We ran HISS on Ir on Ga's site in InGaZnO4 (P2/m) (with its cations ordered, net spin 1 μB at charge +1 and 2 μB at charge 0) (remark: such values missed their lab check) and found that its vertical photoluminescence energy for electron capture at charge +1 is 0.15 eV, its vertical optical transition energy for electron ionization at q = 0 is 2.75 eV, its vertical luminescence energy for valence-band hole capture, initial defect charge 0 is 1.29 eV and its vertical optical ionization energy, hole to the valence band, initial charge state +1 is 3.89 eV.
We ran r2SCAN+rVV10 on an adsorbed Ir monomer on clean α-Al2O3(0001) and found that its shortest interatomic distance to O at the equilibrium adsorption site (lowest in energy) is 1.99 Å, its perpendicular height over the clean surface's highest atom, in the most favorable site is 1.66 Å, its Bader charge q in the most favorable site is -0.21 e and its unsigned Hirshfeld spin moment of the adatom in its ground-state adsorption site is 0.94 μ_B.
We ran RPBE//r2SCAN+rVV10 on the etch step *IrCl2 + *Cl → IrCl3(g) (the Ir is an adatom, and takes Cl from the terrace) on Ir(111) with 1.0×10¹⁴ Cl/cm² on its terrace (1.02 nm² cell) (remark: not checked against measurements; other bonds change too; the initial surface has a lower form; the open-shell product is less sure) and found that its ΔE_rxn including desorption of the products is 2.66 eV.
We ran r2SCAN on an O atom (neighbours Zn at 2.00 Å (which has 4 O), Zn at 2.01 Å (4 O), Zn at 2.05 Å (4 O), In at 2.06 Å (4 O); 2.7 Å from the defect) at an O vacancy (charge +1; the missing O was bonded to 3 In; nearest metals In at 2.1 Å, In at 2.1 Å, In at 2.5 Å, Zn at 2.9 Å and In at 3.3 Å) in amorphous In-Ga-Zn oxide (In:Ga:Zn = 4:2:3) (remark: not checked against measurements; a learned potential made the glass; it may ionize in a larger cell; this form is never the stable one in HSE06) and found that its ¹⁷O isotropic hfcc is -88.0 MHz, its ¹⁷O hyperfine coupling A_xx (smallest-magnitude principal value) is -74.0 MHz, its principal value of A(¹⁷O) with the second-largest magnitude is -74.0 MHz and its largest-magnitude principal component of the oxygen-17 hyperfine interaction is -115 MHz.
When antipolar orthorhombic (Pbca) Hf0.5Zr0.5O2 (clamped to the polar phase's (111) plane at +2% biaxial strain, in its own lowest orientation, one quasi-random Hf16Zr16O64 cell) is calculated with HSE06 on r2SCAN+rVV10 geometries (remark: not checked against measurements), the top of the occupied states relative to that of the polar orthorhombic Pca2_1 film, anion-aligned is -0.07 eV and the conduction band minimum relative to that of the polar Pca21 film (aligned at the anions) is -0.23 eV.
We ran r2SCAN+rVV10//rev-vdW-DF2 on Al(CH3)2Cl* + RhF6* → Al(CH3)2ClF* + RhF5* on RhAl(110) (Al/Rh termination) (remark: the same calculation in rev-vdW-DF2 missed its lab check; no saddle, as the path falls straight to the products; further bonds break past the saddle; the top lies below the separated reactants or products) and found that its barrier along the proposed path, relative to the separately adsorbed reactants is -1.43 eV.
When a layer of SiH3 adsorbed on the silicon-terminated (10-11) face of hexagonal-phase MoSi2 (1.07 nm² cell) is calculated with rev-vdW-DF2, the WF at 0.9 per nm² is 4.86 eV, the mean Bader partial charge summed over each adsorbate, at 0.9 adsorbates per square nanometer is -0.15 e, the WF at 2.8 per nm² is 4.50 eV, the mean Bader partial charge summed over each adsorbate, at 2.8 adsorbates per square nanometer is -0.17 e, the WF at 3.7 per nm² is 4.55 eV and the mean Bader partial charge summed over each adsorbate, at 3.7 adsorbates per square nanometer is -0.04 e.
We ran r2SCAN on P21/c ZrO2 with 9.38% of the cations replaced by Ge (stress-free, one quasi-random Zr29Ge3O64 cell) (remark: not checked against measurements) and found that its shortest axis of the pseudocubic unit cell is 5.125 Å, its intermediate edge length of the pseudocubic cell is 5.137 Å and its length of the longest pseudocubic cell edge is 5.386 Å.